{"formula": "Y6CO3N2", "sg": "C2/m", "xc": "DFT (r2SCAN)", "elastic tensor component C46 [GPa]": 6.3}
{"formula": "Ba3Pt2Zn2", "sg": "Immm", "xc": "DFT (r2SCAN)", "elastic tensor component C44 [GPa]": 18.7, "elastic tensor component C55 [GPa]": 14.0, "elastic tensor component C66 [GPa]": 15.6}